the reaction SiH2Cl2* → SiHCl2* + H* on Si-terminated NbSi2(10-12) precovered with 7.8 CH3 per nm², 1.53 nm² cell by rev-vdW-DF2 (remark: not checked against measurements; the surface itself rearranges; it may split as it lands; may include a further rebuilding of the surface) → ΔEr (each adsorbed species calculated separately) -0.45 eV
c-indium sesquioxide, Tc on the In site (TcIn), charge +2, spin 1, on the In site with 6 O at a mean 2.19 Å, about C2 symmetry, nucleus: In with 6 O at 2.10 to 2.32 Å, 3.87 Å from the atom with the most spin, mean of 2 alike by r²SCAN on HSE06 geometries (remark: the isotropic part lacks core polarization) → isotropic hyperfine coupling constant a_iso for ¹¹⁵In 13.1 MHz, axial component of the ¹¹⁵In hyperfine tensor, (A∥ − a_iso)/2 0.44 MHz
magnesium monoxide (MgO), B–vacancy defect pair (BMg–VO), charge 0, Cs symmetry, local vibrational mode: the highest of 2 by RPBE at r²SCAN's lattice (remark: its lab check passed, but had no case like this) → harmonic wavenumber ν̃ 757 1/cm
β-trisilicon tetranitride, Ti–H defect pair (Ti_Si–H_i), spin state with total moment 1 μB for defect charge -2 and 0 μB for defect charge -3, metastable form of the defect at charge -2 by HSE06 hybrid DFT (remark: the pair isn't bound at some charges) → configuration-coordinate difference ΔQ between the q = -2 and q = -3 equilibrium geometries 2.21 amu^½ Å, largest single-atom relaxation between charge states -2 and -3 0.19 Å
gas-phase reaction between Ga(C2H5)3 and atomic Cl yielding Ga(CH3CH)(C2H5)2 and HCl by abstraction by transition-state theory with Eckart tunneling on ωB97M-V//ωB97X-D3(BJ) (remark: in ωB97M-V at 300 °C it's limited by collisions, so only an upper bound; overstated, as the saddle lies below the reactants; the pair may be trapped as a complex) → log10 of the high-pressure-limit rate constant (cm³ molecule⁻¹ s⁻¹) at 100 °C -9.4, log10 of the high-pressure-limit rate constant (cm³ molecule⁻¹ s⁻¹) at 200 °C -9.3, log10 of the high-pressure-limit rate constant (cm³ molecule⁻¹ s⁻¹) at 300 °C -9.3, log10 of the high-pressure-limit rate constant (cm³ molecule⁻¹ s⁻¹) at 400 °C -9.3
bare aluminum (111) substrate, band of the Si-Al stretch of Al bonded to two Al, C, N and Si (one mode per cell) at the reacting site after the step SiMe3* → SiMe2* + Me* (earlier: SiMe3(NMe2) dissociates at its bond to NMe2), cell area 1.1 nm² by rev-vdW-DF2 (remark: such values missed their lab check in r2SCAN+rVV10; the product may have lower forms) → band position (harmonic approximation) 362 1/cm
La2O3 (amorphous), reaction La-O + CH3OH → La-OCH3 + H-O of one molecule with one La-O bond, average of 2 typical bonds by rev-vdW-DF2 on r²SCAN+rVV10 geometries (remark: the same calculation in r2SCAN+rVV10 missed its lab check on reaction energies; a learned potential made the glass; the search is unsure in glasses with a metal; many such bonds gave no path; at some sites the attacked bond doesn't fully break; at some sites the search may have missed a lower form) → ΔEr with respect to the isolated gas molecule and the empty glass host (exothermic if < 0) 0.63 eV
reaction 1/2 Ni(s) + HI(g) → 1/2 NiI2(s) + 1/2 H2(g) by r²SCAN+rVV10//rev-vdW-DF2 (remark: not checked against measurements) → electronic energy of reaction -0.88 eV, reaction Gibbs energy at 200 °C with all gaseous species at partial pressures of 1 bar -0.43 eV, reaction Gibbs energy at 300 °C with all gaseous species at partial pressures of 1 bar -0.34 eV, reaction Gibbs energy at 400 °C with all gaseous species at partial pressures of 1 bar -0.26 eV
interstitial H inside the layer in free-standing monolayer GaS by HSE06 hybrid DFT (remark: such sites, shapes and spins missed their lab check) → total spin moment, charge state +1 0.0 μB, shortest H–Ga bond length, charge state +1 1.69 Å, Bader charge of the H atom in charge state +1 -0.47 e, total spin moment, charge state 0 1 μB, shortest H–Ga bond length, charge state 0 1.91 Å, Bader charge of the H atom in charge state 0 -0.39 e
a single Ir adatom at an A step (with a square microfacet) of Re(0001) by r²SCAN+rVV10 (remark: this method missed its lab check on barriers) → hop barrier on the terrace at the top of the step 0.652 eV, edge-diffusion activation barrier at the lower step edge (hop mechanism) 1.383 eV, barrier for adatom descent by rolling over the step edge, from the upper-edge site 1.028 eV, excess energy of the hop-down transition state over the terrace-hop transition state 0.088 eV, push-out barrier for step descent, from the upper edge 0.704 eV, additional step-edge barrier for exchange descent, taken as descent saddle energy minus terrace saddle energy -0.236 eV
amorphous Ga2O3, O atom (bonded to 3 Ga; 3.67 Å from the defect) at interstitial H (charge -1; as H on metal; nearest metals Ga at 1.7 Å, Ga at 1.8 Å, Ga at 2.6 Å, Ga at 2.9 Å and Ga at 3.2 Å) by LAK on r²SCAN geometries (remark: such values missed their lab check; a learned potential made the glass; usually not the lowest form at this charge) → ¹⁷O quadrupolar coupling constant C_Q 4.87 MHz
the reaction Pt(CH3)2(CO)2(g) + 7/2 O2(g) → Pt(s) + 2 CO2(g) + 2 CO(g) + 3 H2O(g) by ωB97M-V with measured sublimation enthalpies (remark: this method missed its lab check) → enthalpy of reaction at 298 K -15.54 eV
freestanding (101)-oriented ZrO2 thin film 6 cation layers thick, cut from the ferroelectric orthorhombic Pca2_1 phase, polar axis along c, 3 H2O adsorbed on each surface and 1 H⁺ transferred from the positive to the negative surface per 37 Å² cell by r²SCAN+rVV10 (remark: not checked against measurements) → cation layer 1–2 spacing change vs. bulk (layer 1 at the positive polar face) -9.7 %, cation layer 2–3 spacing change vs. bulk (layer 1 at the positive polar face) 4.6 %, cation layer 3–4 spacing change vs. bulk (layer 1 at the positive polar face) -2.4 %, cation layer 4–5 spacing change vs. bulk (layer 1 at the positive polar face) 1.0 %, cation layer 5–6 spacing change vs. bulk (layer 1 at the positive polar face) -1.9 %
the gas-phase ligand exchange SiH3OCH3 + AlH3 → SiH4 + AlH2(CH3O) by CCSD(T)//ωB97X-D3(BJ) (remark: not checked against measurements) → 298 K reaction enthalpy -54.7 kJ/mol
antipolar Pbca-ZrO2 with 6.25% of the host cations replaced by cerium, in-plane lattice fixed to the polar phase's (001) plane at +3% biaxial strain, most stable orientation of this phase, one Zr30Ce2O64 special quasirandom structure by r²SCAN+rVV10 → effective CN of Ce 6.7, d_mean(Ce), bond length 2.287 Å, effective CN of Zr 6.8, d_mean(Zr), bond length 2.172 Å, effective CN of O 3.4, d_mean(O), bond length 2.175 Å
water-induced Si-O bond cleavage of the Si(CF3)(OH)2-OSiH3 cluster (low-k film or silane monolayer model) in aqueous solution, pure water, 3 explicit water molecules added, via the associative pathway by LC-ωPBE-D3(BJ)/SMD//B3LYP-D4 (remark: this method missed its lab check; in ωB97M-V/SMD it lies below a neighboring minimum, so is no barrier from that side) → Gibbs free energy change from the isolated reactants to the second transition state (hydrogen transfer) at 25 °C 36.2 kJ/mol, ΔG(separated reactants → H-transfer TS3) at 25 °C 35.4 kJ/mol
hydroxylated α-cristobalite SiO2(101) (single silanols, 4.9 OH/nm²), band of the O-H stretch of OH bonded to Si (2 modes per cell) at the reacting site before the step O-SiMe3* + AlCl3 → O-AlCl2* + SiMe3Cl (earlier: SiMe3(NMe2) binds at O-H and loses NMe2 as HNMe2), cell area 1.6 nm² by rev-vdW-DF2 → mean length of the bonds involved in the stretch 0.975 Å
homogeneous gas reaction in which Mo(CH2CHCH2)4 and AlH3 swap ligands to yield MoH(CH2CHCH2)3 and AlH2(CH2CHCH2) by ωB97M-V//ωB97X-D3(BJ) → κ_Eck at 100 °C for the highest-lying TS 1, κ_Eck at 200 °C for the highest-lying TS 1, κ_Eck at 300 °C for the highest-lying TS 1, κ_Eck at 400 °C for the highest-lying TS 1
fluorite cerium(IV) oxide, Ca on the Ce site (CaCe), growth conditions chosen to minimise the dopant's formation energy, chemical potentials of -5.31 eV (Ca) and -8.97 eV (Ce) referenced to the elements by r²SCAN with HSE06 band edges (remark: not checked against measurements) → defect formation energy ΔHD,q (q = +1, EF = EV) 1.57 eV, defect formation energy ΔHD,q (q = 0, EF = EV) 2.66 eV, defect formation energy ΔHD,q (q = -2, EF = EV) 4.76 eV, defect formation energy at mid-gap 1.13 eV
low-density a-InGaZnO4 (ρ = 5.53 g/cm³), O atom (neighbours In at 2.07 Å (which has 4 O), In at 2.13 Å (5 O), In at 2.13 Å (5 O); 2.58 Å from the defect) at an O vacancy with one H 3.2 Å away (charge 0; as H on metal; the missing O was bonded to 3 In and 1 Ga; the metals nearest to the vacant site are In at 1.9 Å, Zn at 2.1 Å, In at 2.3 Å, Ga at 3.0 Å and Ga at 3.5 Å) by r2SCAN meta-GGA (remark: not checked against measurements; a learned potential made the glass; this form is never the stable one in HSE06) → ¹⁷O isotropic hyperfine coupling constant -94.0 MHz, ¹⁷O HFC tensor principal value of least magnitude -83.0 MHz, oxygen-17 principal hyperfine parameter A of intermediate magnitude -84.0 MHz, oxygen-17 principal hyperfine parameter A of largest magnitude -115 MHz
aluminium arsenide (AlAs) in F-43m, cubic, substitutional C on the As site at the Al-core 90° Shockley partial, Burgers vector 1/6⟨112⟩, line along ⟨110⟩, glide plane (111), core structure: glide set, with the double-period reconstruction, one defect per 16.1 Å of line by dielectric-dependent r²SCAN hybrid on r²SCAN geometries (remark: the same calculation in r2SCAN missed its lab check in Si; includes the potential of a charged line, which depends on the cell) → defect–dislocation binding energy at midgap EF, q = +1 at the core and q = -1 in the bulk, positive for attraction 0.73 eV
rhombohedral yttrium oxide fluoride in R-3m, rhombohedral, Er on the Y site (ErY) by r2SCAN meta-GGA (remark: this charge state isn't settled) → d_min(Er–F), q = +2 2.13 Å, off-center distance of the Er dopant, charge state +2 0.24 Å, d_min(Er–O), q = +1 2.22 Å, off-center distance of the Er dopant, charge state +1 0.15 Å
P21/c-phase HfO2 with 6.25% of the cation sites taken by La and 3.12% of the anion sites taken by H, zero pressure, one Hf30La2O62H2 SQS by HSE06 hybrid DFT (remark: not checked against measurements) → one third of the trace of the optical dielectric tensor 4.28
tantalum disilicide (TaSi2) in P6222, hexagonal, freestanding 1.2 nm (10-10) film, atomic layers: 17, termination: Si on both faces, as-cut spacing to next Si layer: 0.66 Å by r2SCAN meta-GGA (remark: this method missed its lab check on elements' work functions) → WF 4.51 eV
zinc-blende GaP in F-43m, Cd on Ga's site next to Cd on Ga's site, in its lowest form at each charge by r2SCAN meta-GGA (remark: not checked against measurements) → Ω_rel for q = -1 with EF at the valence-band maximum 17.5 Å3, charge-state -1 relaxation volume, Fermi level pinned to the conduction band edge 20.6 Å3, (dE_f/dε_∥)_min over orientations, (001) biaxial strain, tension positive, q = -1, EF = E_VBM -132 meV/%, (dE_f/dε_∥)_max over orientations, (001) biaxial strain, tension positive, q = -1, EF = E_VBM -67 meV/%, strain derivative of the defect formation energy for uniaxial stress along [110] (tensile strain positive), charge state -1, EF at the VBM, minimum over defect orientations -75 meV/%, max. dE_f/dε over orientations (uniaxial stress ∥ [110], tensile ε > 0, q = -1, EF = E_VBM) 10 meV/%
polar Pca2₁ phase of Hf0.5Zr0.5O2 with 6.25 cat.% Gd and compensating vacancies on 1.56% of O sites, in-plane lattice fixed to the polar phase's (001) plane at +2% biaxial strain, most stable orientation of this phase, one Hf15Zr15Gd2O63 special quasirandom structure by r2SCAN meta-GGA (remark: not checked against measurements) → total energy difference with respect to the Pca2_1 ferroelectric film -14.4 meV per formula unit
ruthenium monosilicide (RuSi) in Pm-3m, cubic, Y on the Ru site (YRu), chemical-potential range limited by precipitation of the pure elements or by vacancies forming spontaneously, without other compounds as competing phases by r2SCAN meta-GGA (remark: not checked against measurements; may not be converged with the cell's size) → solution energy of Y under Ru-rich conditions, relative to bulk Y 3.06 eV, solution energy of Y under Si-rich conditions, relative to bulk Y 2.79 eV
β-ZrF4 (-111) surface, reaction ZrI2* + 2 F* → Zr vacancy + ZrF2I2(g) at a top Zr atom (originally bonded to 6 F), 1.80 nm² surface cell by HSE06-D3(BJ)//r²SCAN+rVV10 (remark: not checked against measurements) → energy cost of releasing the etch product from the surface into the gas phase 2.06 eV
non-crystalline In–Ga–Zn oxide with [In]:[Ga]:[Zn] = 4:2:3, O atom (neighbours Ga at 1.81 Å (which has 4 O), Zn at 1.91 Å (4 O), In at 2.24 Å (5 O); 3.52 Å from the defect) at an O vacancy holding one H (charge -1; as H on metal; the missing O was bonded to 2 In and 2 Zn; nearest metals In at 1.7 Å, In at 2.1 Å, Zn at 2.3 Å, Zn at 2.3 Å and In at 3.2 Å) by LAK ΔSCF on r²SCAN geometries (remark: not checked against measurements; a learned potential made the glass; metals trap two of the electrons, and in HSE06 such forms are almost never as stable as charge +1; without the cell's charged background, about 0.2 eV higher per unit of positive charge) → oxygen 1s core-level binding energy minus its mean value in the film without defects -0.32 eV
intermediate in the gas-phase ligand-exchange reaction Ti(CH3)Cl3 + Al(C2H5)3 → Ti(C2H5)(CH3)Cl2 + Al(C2H5)2Cl, on the singlet surface, new bonds made with the old ones still present by ωB97X-D3(BJ) → Ti–Cl distance (bond broken in the reaction) 2.55 Å, Mayer bond order for the titanium–chlorine bond that undergoes cleavage in the reaction 0.52, Al–C distance (bond broken in the reaction) 2.03 Å, Mayer bond order for the aluminum–carbon bond that undergoes cleavage in the reaction 0.65, d(Ti–C) for the bond formed by the reaction 2.43 Å, Ti-C MBO (bond formed on reaction) 0.49
HCOOH(ads) → HCOO(ads) + H(ads) on Ru(10-15) with 1.2 nm⁻² of preadsorbed 2,4-dimethylpentadienyl, 1.69 nm² cell, dmpd: 2,4-dimethylpentadienyl by harmonic transition-state theory on optB88-vdW//rev-vdW-DF2 (remark: the same calculation in rev-vdW-DF2 missed its lab check on clean surfaces' barriers; any barrier to entering the layer is left out) → log10 of the reactive sticking coefficient at 300 °C, neglecting site blocking by the layer 0.0
gaseous SiF3(NCO), name: trifluoro(isocyanato)silane by G0W0@ωB97X-D3(BJ)//ωB97X-D3(BJ) → ionisation energy of occupied level 1, counted from the highest, degenerate levels grouped 12.7 eV, ionisation energy of occupied level 2, counted from the highest, degenerate levels grouped 16.1 eV, ionisation energy of occupied level 3, counted from the highest, degenerate levels grouped 16.6 eV, ionisation energy of occupied level 4, counted from the highest, degenerate levels grouped 17.2 eV, ionisation energy of occupied level 5, counted from the highest, degenerate levels grouped 17.2 eV, ionisation energy of occupied level 6, counted from the highest, degenerate levels grouped 18.3 eV